Simulation summary

Crystal, Space group, Method, Remark, Electron effective mass [electron masses]
Cu2HgGeS2Se2, Fmm2, r2SCAN meta-GGA, doubtful: the gap is so narrow that the bands may be inverted, 0.07